DFT results

With HSE06, we obtain for N2 Rb1 V1 [Fd-3m] a lowest optical phonon at the zone centre (negative if imaginary) of -48.81 cm⁻¹. With PET-OMat-S (machine-learned potential), we obtain for Hf1 O3 Zn1 [R-3] a lowest optical phonon at the zone centre (negative if imaginary) of 99.15 cm⁻¹. With PBEsol, we obtain for Ir3 Ru3 W2 [P-3m1] a lowest optical phonon at the zone centre (negative if imaginary) of 106.2 cm⁻¹. With MACE-MPA-0 (machine-learned potential), we obtain for Cu1 O8 S2 Sc1 [C2/m] (remark: doubtful: it relaxed to a cell whose proportions differ from the given one's by over 8%) a lowest optical phonon at the zone centre (negative if imaginary) of -39.91 cm⁻¹. With PBEsol, we obtain for Ba2GaNbO6 [P4/mmm] (-1.6% uniaxial strain along [100]) a lowest optical phonon at the zone centre (negative if imaginary) of -125.6 cm⁻¹. With LDA, we obtain for Ag1 Ni1 Sn1 [F-43m] a lowest optical phonon at the zone centre (negative if imaginary) of 148.1 cm⁻¹. Calculations on LiNbIrGa [F-43m] with r2SCAN yield a lowest optical phonon at the zone centre (negative if imaginary) of 181.5 cm⁻¹. Calculations on Ni5Sn2 [P4/mmm] with MACE-MPA-0 (machine-learned potential) yield a lowest optical phonon at the zone centre (negative if imaginary) of 89.32 cm⁻¹. With PBEsol, we obtain for IrC6N6H3 [P-31m] a lowest optical phonon at the zone centre (negative if imaginary) of 100.9 cm⁻¹. Calculations on Au1 Ir3 [P4/mmm] with PET-OMat-S (machine-learned potential) yield a lowest optical phonon at the zone centre (negative if imaginary) of 70.97 cm⁻¹. With PBEsol, we obtain for Ga1 O6 Sr2 Ta1 [I4/m] a lowest optical phonon at the zone centre (negative if imaginary) of 13.05 cm⁻¹, a mean electronic relative permittivity of 4.561, a long-wavelength refractive index (mean over directions) of 2.136 and a birefringence (extraordinary less ordinary index) of 0.015. With PET-MAD-S 1.6+D3(BJ) (machine-learned potential), we obtain for Pb1 S1 Sr1 Te1 [R3m] a lowest optical phonon at the zone centre (negative if imaginary) of 53.77 cm⁻¹. Calculations on Zr5Cu2Al [I4/mmm] with PET-OMat-S (machine-learned potential) yield a lowest optical phonon at the zone centre (negative if imaginary) of 80.55 cm⁻¹. Calculations on As2 C1 Na2 [I4/mmm] with PET-MAD-S 1.6 (machine-learned potential) yield a lowest optical phonon at the zone centre (negative if imaginary) of 42.94 cm⁻¹. Calculations on cubic ScN (biaxially strained by +1% in the (001) plane, cell otherwise fixed) with r2SCAN yield a lowest optical phonon at the zone centre (negative if imaginary) of 275.0 cm⁻¹. Calculations on C8H7BrO2 [P-1] (under 2 GPa) with rVV10 (remark: doubtful: the cell isn't fully relaxed) yield a lowest optical phonon at the zone centre (negative if imaginary) of 52.97 cm⁻¹. With PBEsol, we obtain for rutile MgF2 ((110)-plane biaxial strain: +3%) a lowest optical phonon at the zone centre (negative if imaginary) of 99.24 cm⁻¹, a mean electronic relative permittivity of 2.034 and a long-wavelength refractive index (mean over directions) of 1.426. In experiments on unstrained MgF2 (P42/mnm), the refractive index is 1.378 (at 1000 nm, Kodak Irtran 1). In experiments on unstrained MgF2 (rutile, P42/mnm), the electronic permittivity is 1.91. With PET-OMat-S (machine-learned potential), we obtain for Ca1 Cs2 Mn2 Te4 [C2/m] (remark: not the ground state) a lowest optical phonon at the zone centre (negative if imaginary) of 39.03 cm⁻¹. With MACE-MPA-0 (machine-learned potential), we obtain for Pb4BeS4Te [I4/m] a lowest optical phonon at the zone centre (negative if imaginary) of -250.7 cm⁻¹. Calculations on Ni2CoCuSn4 [P-3m1] with MACE-MPA-0 (machine-learned potential) yield a lowest optical phonon at the zone centre (negative if imaginary) of 77.11 cm⁻¹. With SevenNet-l3i5 (machine-learned potential), we obtain for ordered Ta0.5Nb0.5Zn3 [P4/mmm] a lowest optical phonon at the zone centre (negative if imaginary) of 78.84 cm⁻¹. With MACE-MPA-0 (machine-learned potential), we obtain for Ag3 Bi4 La3 [I-43d] a lowest optical phonon at the zone centre (negative if imaginary) of 43.33 cm⁻¹. Calculations on Cu2 Hf1 Te3 [Imm2] with PET-OMat-S (machine-learned potential) yield a lowest optical phonon at the zone centre (negative if imaginary) of 27.36 cm⁻¹. Calculations on Ca1 Pd1 Sr3 [I4mm] with PET-MAD-S 1.6 (machine-learned potential) yield a lowest optical phonon at the zone centre (negative if imaginary) of 51.92 cm⁻¹.